Calculated properties

- scission of surface-bound Al(CH3)3 into surface-bound Al(CH3)2 and CH3 on Pt(111): harmonic transition-state theory on RPBE//rev-vdW-DF2 (remark: a bond is so stretched that an adsorbate may be little more than its pieces; a reactant or product has no intact minimum; further bonds break past the saddle) base-10 logarithm of the forward reaction rate constant in s⁻¹ at 200 °C 12.1, base-10 logarithm of the forward reaction rate constant in s⁻¹ at 300 °C 12.2, base-10 logarithm of the forward reaction rate constant in s⁻¹ at 400 °C 12.2